Formula  Symmetry  System  measured  Functional  Remark  Surface energy per unit area [J m⁻²]
Al3NiIr2Y3 (10-10) surface  P-62m  17.9 Å thick  -  DFT-HSE06  doubtful: it includes the strain energy of another functional's geometry  1.60
AuPtHf2 (010) surface  P21/m  8.7 Å thick  -  DFT-r2SCAN  -  1.98
MgPt8  I4/mmm  (110) surface, 5.9 Å film  -  HISS  doubtful: it includes the strain energy of another functional's geometry  2.07
Ga2PAs (010) surface  P21/m  17.6 Å thick  -  HSE12  doubtful: it includes the strain energy of another functional's geometry  0.83
AlTi5Sb2 (101) surface  I4/mcm  11.5 Å thick  -  vdW-DF-cx  doubtful: it includes the strain energy of another functional's geometry  1.94
Zn2BaSb2 (010) surface  Pnma  6.7 Å thick  -  PET-OMAD-S (machine-learned potential)  -  0.51
PdGeBi (100) surface  C2/m  8.8 Å thick  -  DFT-PBEsol  -  0.61
Ti2In2O7 (110) surface  C2/m  5.2 Å thick  -  DFT-r2SCAN  -  1.05
SnS (100) surface  I4/m  5.5 Å thick  -  WC  doubtful: it includes the strain energy of another functional's geometry  0.11
AuSn4Sb2  C2/m  (100) surface, 5.9 Å film  -  MACE-MPA-0 (machine-learned potential)  -  0.16
GaAgTe2 (010) surface  P21/c  8.2 Å thick  -  BEEF-vdW  doubtful: it includes the strain energy of another functional's geometry  0.22
AgInSe2  R-3m  (11-20) surface, 3.9 Å film  -  DFT-r2SCAN  -  0.18
ZnSb2  P21/c  (001) surface, 8.6 Å film  -  DFT-r2SCAN  -  0.47
In5As2Sb3  Imm2  (010) surface, 11.2 Å film  -  DFT-r2SCAN  -  0.44
KBaSb  F-43m  (110) surface, 8.6 Å film  -  PET-MAD-S 1.6 (machine-learned potential)  -  0.41
GdFe2B2  I4/mmm  (100) surface, 7.2 Å film  -  DFT-PBEsol  -  2.60
Au2ScMg (110) surface  Fm-3m  7.0 Å thick  -  DFT-HSE06  doubtful: it includes the strain energy of another functional's geometry  1.09
SnMnTl2Te4 (100) surface  I-42m  4.2 Å thick  -  DFT-PBEsol  not the ground state  0.23
CdCa2Sb2 (010) surface  Cmc21  8.6 Å thick  -  DFT-HSE06  -  0.59
Ag2GaS3  Cc  (010) surface, 17.9 Å film  -  DFT-HSE06  doubtful: it includes the strain energy of another functional's geometry  0.42
Al3InAs3Sb (010) surface  Cm  6.3 Å thick  -  mBEEF  doubtful: it includes the strain energy of another functional's geometry  0.71
Ag2Cu7  R-3  (11-20) surface, 9.1 Å film  -  PET-OMat-S (machine-learned potential)  -  1.25
NiY2As2 (11-20) surface  P63/mmc  8.1 Å thick  -  r2SCAN+rVV10  -  1.62
Au (0001) surface  R-3m  7.1 Å thick  Au (fcc, Fm-3m): mean surface energy = 1.4 J/m² (solid surface tension)  optPBE-vdW  -  0.85
AgScSe2 (001) surface  P212121  13.1 Å thick  -  optPBE-vdW  -  0.51
Sn4Ni2Pd (001) surface  C2/m  5.1 Å thick  -  SG4  doubtful: it includes the strain energy of another functional's geometry  1.14
Pt4La3Ge2 (010) surface  C2/m  4.3 Å thick  -  DFT-r2SCAN  doubtful: it includes the strain energy of another functional's geometry  1.12
Sn3Se4 (001) surface  C2/m  12.4 Å thick  -  DFT-HSE06  doubtful: it includes the strain energy of another functional's geometry  0.25
MgZrPtAg  F-43m  (110) surface, 7.0 Å film  -  DFT-PBEsol  -  1.39
CuAuPd4 (110) surface  P4/mmm  11.7 Å thick  -  EAM (force field)  -  1.51
TaCo2Al5  I4/mmm  (100) surface, 9.7 Å film  -  PET-OMat-S (machine-learned potential)  -  2.01
Ga2Mo3VC2 (11-20) surface  P3m1  4.5 Å thick  -  DFT-PBEsol  -  2.62